Calculated properties

PtGe2O6 [P42/mnm] was studied in r2SCAN, from the elastic constants, where its compressional wave speed in the polycrystal equals 7.18 km/s, its vt (polycrystal) equals 3.88 km/s and its ΘD (elastic) equals 586 K.
gamma-CuI [F-43m] was studied in r2SCAN+rVV10, from the elastic constants, where its compressional wave speed in the polycrystal equals 3.39 km/s, its vt (polycrystal) equals 1.62 km/s and its ΘD (elastic) equals 179 K. When CuI (F-43m) is measured, the longitudinal speed of sound is 2.797 km/s (zincblende, single crystal, 300 K, Hill average of single-crystal constants, ultrasonic pulse) and the Debye temperature is 181 K (zincblende).
FePTa [F-43m] was studied in r2SCAN, from the elastic constants, where its compressional wave speed in the polycrystal equals 6.10 km/s, its vt (polycrystal) equals 3.36 km/s and its ΘD (elastic) equals 462 K.
KLaSe2 [R-3m] was studied in r2SCAN+rVV10, from the elastic constants, where its compressional wave speed in the polycrystal equals 3.89 km/s, its vt (polycrystal) equals 2.27 km/s and its ΘD (elastic) equals 233 K.
Within r2SCAN, from the elastic constants, thorite (O4SiTh) is found to have a compressional wave speed in the polycrystal of 6.22 km/s, a vt (polycrystal) of 3.01 km/s and a ΘD (elastic) of 409 K.
O5V2 [C2/m] was studied in r2SCAN+rVV10, from the elastic constants, where its compressional wave speed in the polycrystal equals 5.34 km/s, its vt (polycrystal) equals 2.94 km/s and its ΘD (elastic) equals 369 K.
Within r2SCAN, from the elastic constants, NaTa(BO3)2 [R-3] is found to have a compressional wave speed in the polycrystal of 5.05 km/s, a vt (polycrystal) of 3.01 km/s and a ΘD (elastic) of 396 K.
Within r2SCAN, from the elastic constants, Al3Be3C3N [R3m] is found to have a compressional wave speed in the polycrystal of 11.64 km/s, a vt (polycrystal) of 7.21 km/s and a ΘD (elastic) of 1127 K.
Cl2NbS2 [C2/m] was studied in r2SCAN+rVV10, from the elastic constants, where its compressional wave speed in the polycrystal equals 3.98 km/s, its vt (polycrystal) equals 2.31 km/s and its ΘD (elastic) equals 243 K.